formula & case & theory & remark & result \\
\hline
slab model of the monoclinic ZrO₂ (100) surface (P21/c, free-standing, 6 cation layers) & with 2 H2O taken up on each face per 28 Å² cell & PBEsol on r2SCAN+rVV10 geometries & not checked against measurements; sensitive to the arrangement of H & magnitude of the vacuum-level offset between the two faces 0.00 eV \\
freestanding HfO₂ membrane with (101) faces and 2 cation layers, derived from the tetragonal P42/nmc polymorph & indexed on a 3.6 × 3.6 × 5.2 Å cell, with 4 H2O taken up on each face per 45 Å² cell & r2SCAN+rVV10 & not checked against measurements; it may have no barrier to the lower form; sensitive to the arrangement of H; only metastable & magnitude of the vacuum-level offset between the two faces 0.00 eV; ionisation energy change ΔIE from the bare film (bulk band-edge reference, two-face average) -1.85 eV \\
a free-standing (111) film of 5 cation layers cut from non-polar orthorhombic (Pbcn) Hf0.5Zr0.5O2 & indexed on a 4.9 × 5.7 × 5.2 Å cell, Hf and Zr in alternate planes, with 4 H2O taken up on each face per 48 Å² cell & PBEsol on r2SCAN+rVV10 geometries & not checked against measurements; some molecules are loosely bound and turn easily; sensitive to the arrangement of H & magnitude of the vacuum-level offset between the two faces 0.74 eV \\